compound & space group & method & V/N [Å3/atom] \\
\hline
TaRuGe & P-6m2 & DFT (LDA) & 14.7 \\